Simulation summary

PET-MAD-S 1.6 (machine-learned potential) run on TaNbCN [P3m1] finished: lowest optical phonon at the zone centre (negative if imaginary) = 122.1 cm⁻¹
DFT-LDA run on cubic gallium(III) nitride, ε_biax = +1.6% in the (001) plane finished: computed band gap = 1.60 eV [experiment: unstrained GaN (zincblende, F-43m): band gap 3.3 eV (0 K, direct)]
DFT (PBE) run on RuCo5Ni [Cm], uniaxial strain ε = +2.4% along [010] finished: computed band gap = 0.00 eV
SevenNet-0 (machine-learned potential) run on MgPbGe2N4 [Cm] finished: energy of formation = -0.07 eV per atom
SCAN run on TlGaAlSb3 [Imm2] (remark: doubtful: it includes the strain energy of another functional's geometry) finished: energy of formation = -0.08 eV per atom
HSE06@PBE run on Li2NbAsO6 [R3] finished: computed band gap = 4.62 eV
DFT (PBE) run on ScSi2NbO8 [I-4m2] finished: lowest optical phonon at the zone centre (negative if imaginary) = 139.1 cm⁻¹, mean electronic relative permittivity = 4.703, long-wavelength refractive index (mean over directions) = 2.169, birefringence (extraordinary less ordinary index) = 0.069
rigid-ion Morse (force field) run on Zr3GeO8 [P-4m2] (remark: doubtful) finished: lowest optical phonon at the zone centre (negative if imaginary) = -183.1 cm⁻¹